We ran transition-state theory on PBE0-D3(BJ) on the gas-phase reaction B(NEt2)3 → BH(NEt2)2 + EtN=CHMe (remark: not checked against measurements) and found that its log10[k∞(200 °C)/s⁻¹] is -16.2, its log10[k∞(300 °C)/s⁻¹] is -10.8 and its log10[k∞(400 °C)/s⁻¹] is -7.0. When an In atom (bonded to 5 O at 2.02 to 2.52 Å) in amorphous 2:1:1 indium-gallium-zinc oxide (melt-quench model no. 2, without defects) is calculated with r2SCAN with semicore states (remark: such values missed their lab check, which had only other elements; a learned potential made the glass), the ¹¹⁵In NMR quadrupolar coupling parameter C_Q is -242 MHz. We ran r²SCAN on a Si dangling bond back-bonded to three O atoms near the interface of SiO2 on the polar (0001) and (000-1) faces of 4H-SiC (4.6 Å into the amorphous SiO2 from interface 1, the Si face, (0001), of 4H-SiC against SiO2, total charge 0, reaction: Si-Cl + H2O → Si-OH + HCl) (remark: one path at one site in one model; an end point may not be fully relaxed; the path dips below its end; the products have a lower arrangement; not checked against measurements) and found that its ΔE = E_final − E_initial is 0.07 eV. When gaseous CF3O (name: trifluoromethoxy radical) is calculated with ωB97M-V without VV10//ωB97X-D3(BJ) (remark: not checked against measurements), the isotropic static electronic polarizability is 3.25 Å^3. We ran LAK on interstitial oxygen in a stack of amorphous Ta2O5 sandwiched between TiN(001) electrodes with 5.2 more O atoms per nm² (at interface 1, 1.8 Å away from the last atomic plane of the electrode, 8.6×10¹³ cm⁻²) (remark: one site in one model) and found that its number of electrons donated to the metal gate by the defect, Bader partitioning is -1.15 and its Q_Bader(O) is -1.14 e. We ran r2SCAN+rVV10//rev-vdW-DF2 on TiBr4 adsorbed on the Cl-precovered Si-terminated C54-TiSi2(111) surface (10.3 Cl/nm²) (in-plane cell area 1.36 nm²) (remark: the same calculation in rev-vdW-DF2 missed its lab check on clean surfaces; the surface itself rearranges; the layer rearranges into a lower form than its reference; it may split as it lands; the layer has a lower arrangement that the search missed; may include a further rebuilding of the surface) and found that its E_ads (negative if bound) is -0.43 eV. We ran r²SCAN on the tetragonal (P42/nmc) phase of ZrO2 doped with Cr on 18.8% of cation sites, with 4.69% of the O sites vacant for charge compensation (fully relaxed, single Zr26Cr6O61 SQS) (remark: not checked against measurements; the tetragonal cell is distorted, and is tetragonal only on average) and found that its orientationally averaged ε∞ is 5.17. We ran scalar-relativistic PBE0 on an isolated pair of neutral Kr and Hf atoms (lowest electronic state found, head-on collision, by centre-of-mass energy) (remark: not checked against measurements; lacks spin-orbit coupling, which matters here) and found that its turning-point distance for a collision energy of 1 eV is 2.458 angstrom, its turning-point distance for a collision energy of 3 eV is 2.137 angstrom, its turning-point distance for a collision energy of 10 eV is 1.802 angstrom, its turning-point distance for a collision energy of 30 eV is 1.502 angstrom and its turning-point distance for a collision energy of 100 eV is 1.188 angstrom. We ran HSE06 on wz-Al0.67Sc0.33N alloyed with As at an anion fraction of 2.08% (fully relaxed, single Al32Sc16N47As SQS, single domain) (remark: the same calculation in r2SCAN+rVV10 missed its lab check) and found that its d33 is 19.2 pm/V, its d31 is -6.9 pm/V, its d15 is -2.4 pm/V and its d33,f of a substrate-clamped film along the c axis is 11.15 pm/V. When MoOCl4* → MoOCl3* + Cl* on the Si-terminated tetragonal MoSi2(112) surface is calculated with harmonic transition-state theory on r2SCAN+rVV10//rev-vdW-DF2 (remark: the same calculation in rev-vdW-DF2 missed its lab check on barriers; the surface itself rearranges; the barrier may be too low, as DFT didn't follow the whole path; it probably has a faster way to split), the log10(kf/s⁻¹) at 200 °C is 11.0, the log10(kf/s⁻¹) at 300 °C is 11.3, the log10(kf/s⁻¹) at 400 °C is 11.5, the log10 of the reverse rate coefficient in s⁻¹ per surface site at 300 °C, for unit coverages of the reacting species is -1.7 and the base-10 logarithm of the reactive sticking coefficient at 300 °C is 0.0. When YPd2Ge (space group Pnma) (r2SCAN structure, axes c < b < a) is calculated with r2SCAN + Boltzmann transport with a constant mean free path (remark: this method missed its lab check; the bands' parts of the mean Hall coefficient nearly cancel, so unequal scattering could change even its sign; so anisotropic that a polycrystal's value can lie far from the mean), the ordinary RH (B ∥ a, B → 0, 295 K) is -1.80 ×10⁻¹⁰ m³/C, the ordinary RH (B ∥ b, B → 0, 295 K) is 3.29 ×10⁻¹⁰ m³/C, the initial slope dρ_H/dB of the ordinary Hall resistivity at 295 K for B ∥ c (negative if electron-like) is -11.6 ×10⁻¹⁰ m³/C and the ordinary Hall effect (OHE) coefficient averaged over orientations at 295 K (weak field, negative for electrons) is -3.37 ×10⁻¹⁰ m³/C. We ran harmonic transition-state theory on rev-vdW-DF2 on Me-amd loss from adsorbed Al(Me-amd)I2, giving AlI2* + Me-amd*, on Al/Ir-terminated IrAl(110) (Me-amd: N,N'-dimethylacetamidinate) (remark: this method missed its lab check on barriers; an adsorbate has partly split) and found that its log10(kf/s⁻¹) at 200 °C is 10.0, its log10(kf/s⁻¹) at 300 °C is 10.5 and its log10(kf/s⁻¹) at 400 °C is 10.9. When Fe on Al's site in alpha-Al2O3 (space group R-3c) is calculated with r2SCAN with HSE06 band edges (remark: less sure for a partly filled d or f shell; the host's gap may be too narrow; this method missed its lab check), the (-2/-1) thermodynamic transition level above the valence band edge is 7.46 eV and the (-2/-1) thermodynamic transition level below the conduction band edge is 0.65 eV. We ran RPBE on F at the Σ5 (001) twist GB in fcc Rh (1 solute atom per 0.72 nm²) (remark: only its sign in r2SCAN was checked against measurements) and found that its effect of solute on work of separation, per solute atom, Rice-Wang (positive = cohesion-enhancing, negative = embrittling), ground-state solute site on either fracture surface is -2.61 eV. We ran harmonic transition-state theory on RPBE//rev-vdW-DF2 on the reaction Ti(CH3CH(CH3)O)N* → Ti(CH3CH(CH3)O)* + N* on N/Ti-terminated TiN(100) and found that its log10(kf/s⁻¹) at 200 °C is -19.4, its log10(kf/s⁻¹) at 300 °C is -13.6, its log10(kf/s⁻¹) at 400 °C is -9.5 and its log10 of the reverse rate coefficient in s⁻¹ per surface site at 300 °C, for unit coverages of the reacting species is 12.9. We ran HISS on O vacancy with 2 added H atoms near the amorphous HfO2/amorphous InGaZn4O7 interface (d_int = 0.9 Å (in a-InGaZn4O7, from interface #2)) (remark: one site in one model; a nearby site is lower; a lower state of another sort isn't counted; not checked against measurements) and found that its total detachment energy of 2 H to free atoms at unchanged charge state +1 is 4.94 eV. We ran DD-RSH-CAM on the point defect Ar_i in rhombohedral GeTe (remark: the carriers may be the host's own; a charge may not be stable; a lower state may be missing; the guest may have taken a host atom's site; spin-orbit coupling matters here, and is left out; this method missed its lab check) and found that its (-2/0) thermodynamic transition level above the valence band edge is 0.36 eV and its (-2/0) thermodynamic transition level below the conduction band edge is 0.18 eV. When the point defect Li_Al in 2H-AlN is calculated with r²SCAN (remark: the spin is unsure), the number of unpaired electrons in the +4 charge state is 0.0, the number of unpaired electrons in the 0 charge state is 2, the number of unpaired electrons in the -1 charge state is 1 and the number of unpaired electrons in the -2 charge state is 0.0. We ran ωB97M-V//ωB97X-D3(BJ) on gaseous GaH(NMe2)2 (name: bis(dimethylamido)hydridogallium) and found that its positive-ion energy change on relaxing from the neutral's geometry is -0.28 eV. We ran HSE06 on polar orthorhombic (Pca21) Hf0.5Zr0.5O2 with Te on 6.25% of the cation sites (no applied stress, random alloy modelled by one Hf15Zr15Te2O64 SQS, single-domain, axis convention: 1 the longest axis, 3 parallel to P on the fluorite-referenced branch) (remark: not checked against measurements) and found that its d33 is -0.8 pm/V, its d31 is -4.6 pm/V, its d32 is -1.5 pm/V, its d15 is -3.9 pm/V, its d24 is 6.2 pm/V and its d33,f of a substrate-clamped film along the c axis is -2.53 pm/V. When the C_i–Al_Si center in 4H-SiC (4H polytype, charge -1, Cs symmetry, atom: the defect's C, with 1 C, 2 Si and 1 Al as neighbours) is calculated with r²SCAN, the ωE (stiffest axis, all other atoms clamped) is 1205 cm⁻¹, the Einstein wavenumber along the intermediate principal axis (all other atoms fixed) is 694 cm⁻¹ and the lowest principal Einstein frequency of the atom with the rest of the lattice held fixed is 536 cm⁻¹. When a C atom (in C3H9AlNO; bonded to H, O and 2 C) of the adsorbed product of the step O-AlMe(OiPr)* + NH3 → O-Al(NH2)(OiPr)* + CH4 (earlier: AlMe2(OiPr) monomer binds at O-H and loses Me as CH4) on (101)-oriented α-cristobalite SiO2 with a single-silanol surface concentration of 4.9 × 10¹⁴ cm⁻² (at a coverage of 0.61/nm²) is calculated with PBEsol ΔSCF on r2SCAN+rVV10 geometries (remark: not checked against measurements; the product may have lower forms), the chemical shift of the C 1s binding energy against C with H, O and 2 C neighbours in a free dimethylaluminium isopropoxide (DMAI) molecule is 0.04 eV. We ran PBE0-D3(BJ)//ωB97X-D3(BJ) on dissociative electron ionisation of an isolated RhHCl2 molecule into RhCl2⁺, atomic hydrogen and 2 outgoing electrons (remark: not checked against measurements; a ground state's spin is unsure) and found that its reaction threshold energy from thermochemistry at 0 K is 12.26 eV. When oxygen vacancy in low-density amorphous InGaZnO4 (4.75 g/cm³) (averaged across sites) is calculated with DD-PBE0 (remark: a learned potential made the glass; not checked against measurements; in r2SCAN it would probably ionise first at most sites; a larger cell would probably lower r2SCAN's barrier at most sites), the lowest single-hop barrier, charge 0, vacancy moving is 1.74 eV.